When TaW₂C₂N in Amm2 is calculated with r2SCAN, the total magnetic moment per atom is 0.00 μB per atom.
We ran r²SCAN+rVV10 on MgZnGe₂As₄ in Pc and found that its total magnetic moment per atom is 0.00 μB per atom.
We ran r²SCAN+rVV10 on ZnAuPS₄ in I4̄ and found that its total magnetic moment per atom is 0.00 μB per atom.
When TlNbI₃Br₂Cl in P1 is calculated with vdW-DF-cx, the total magnetic moment per atom is 0.00 μB per atom.
When MgInGa2 in P4/mmm is calculated with r2SCAN, the total magnetic moment per atom is 0.00 μB per atom.
We ran r²SCAN+rVV10 on Na₃Se₄ in P1 and found that its total magnetic moment per atom is 0.00 μB per atom.
When Be₂Si₂AsP₃ in C2 is calculated with HSE06, the total magnetic moment per atom is 0.00 μB per atom.
When MgAlCrO₄ spinel in Imma is calculated with r²SCAN+U, the total magnetic moment per atom is 0.00 μB per atom.
We ran r2SCAN on Mo₅Si₂As in I4/mcm and found that its total magnetic moment per atom is 0.00 μB per atom.
We ran r2SCAN on ilmenite-type ZnTiO₃ and found that its total magnetic moment per atom is 0.00 μB per atom.
We ran r2SCAN on ZnPt₃O₄ in P4̄3n and found that its total magnetic moment per atom is 0.00 μB per atom.
We ran r²SCAN+rVV10 on Lu₂ZnS₄ in Fd3̄m and found that its total magnetic moment per atom is 0.00 μB per atom.
We ran PBEsol on Li₂Nb₃O₆ in P6₃/mcm and found that its total magnetic moment per atom is 0.00 μB per atom.
We ran r2SCAN on LiMgAg₆ in Fm3̄m and found that its total magnetic moment per atom is 0.00 μB per atom.
When SiAsS in P1̄ is calculated with r²SCAN+rVV10, the total magnetic moment per atom is 0.00 μB per atom.
When K₂AuAl₃Te₆ in C2/c is calculated with r²SCANh, the total magnetic moment per atom is 0.00 μB per atom.
When RbCeCuSe₃ in Cmcm is calculated with r²SCAN+rVV10, the total magnetic moment per atom is 0.00 μB per atom.
When TaAsSe in Immm is calculated with r²SCAN+rVV10, the total magnetic moment per atom is 0.00 μB per atom.
We ran r2SCAN on V₃N in P6₃22 (remark: the magnetic order is undecided) and found that its total magnetic moment per atom is 0.08 μB per atom.
We ran r2SCAN on TiSnO₃ in R3m and found that its total magnetic moment per atom is 0.00 μB per atom.
When Li₄Ag₃Sb₂ in P3m1 is calculated with r2SCAN, the total magnetic moment per atom is 0.00 μB per atom.
When Ir₂ZnSn₂ in Pmmn is calculated with PBEsol, the total magnetic moment per atom is 0.00 μB per atom.
We ran r²SCAN+rVV10 on cubic K₂Sn₂O₃ and found that its total magnetic moment per atom is 0.00 μB per atom.
When rhombohedral BaTiO3 in R3m is calculated with PBEsol, the total magnetic moment per atom is 0.00 μB per atom.
When Ag₂BeGeS₄ in I4̄ is calculated with HSE06, the total magnetic moment per atom is 0.00 μB per atom.
When Ni₇BeGe₄ in Pm is calculated with r2SCAN, the total magnetic moment per atom is 0.00 μB per atom.
When Li3Zr3TiNi4In3Pb in R3m is calculated with HSE06, the total magnetic moment per atom is 0.00 μB per atom.
When Li₄Ti₃S₈ in R3̄m is calculated with r2SCAN, the total magnetic moment per atom is 0.00 μB per atom.
When Mg₁₃HgSi₇ in R3 is calculated with r2SCAN, the total magnetic moment per atom is 0.00 μB per atom.
When BaSr₂TiO₅ in P4/ncc is calculated with r2SCAN, the total magnetic moment per atom is 0.00 μB per atom.
When CO₂ in R3̄m is calculated with r²SCAN+rVV10, the total magnetic moment per atom is 0.00 μB per atom.
We ran r2SCAN on MgZnSi in Cmmm and found that its total magnetic moment per atom is 0.00 μB per atom.